Calculated properties

Calculations on InGa2TeSe2 (P3m1) with GW (G0W0@HSE06) yield a theoretical smallest direct gap of 1.247 eV.
Calculations on LaPtGa₂ (Cmmm) (-3% biaxial strain in the (010) plane) with PET-OMat-S (machine-learned potential) yield an energy relative to the unstrained cell of 18.12 meV/atom and a mean in-plane stress, positive in tension of -4.490 GPa.
Calculations on Ca2ZrPt7P3 (I-4m2) with SevenNet-l3i5 (machine-learned potential) yield a formation energy of -1.04 eV/atom.
With LDA, we obtain for C2As2F12N2Te4 (P21/c) (at 4 GPa) a mean electron effective mass of 0.98 m_e.
With revTPSS, we obtain for antiperovskite Co₄N a volume of 10.0 Å³/atom.
Calculations on MgMnMo2O8 (P2) (+0.5% biaxial strain in the (010) plane) with PBEsol yield a volume of 10.9 Å³/atom.
With r2SCAN, we obtain for AgScTe₂ (I-42d) a formation energy of -0.80 eV/atom.
With r2SCAN, we obtain for ordered Mg₀.₄Cd₀.₆Se₀.₆Te₀.₄ (R3m) (-1.5% biaxial strain in the (10-10) plane) a volume of 29.9 Å³/atom.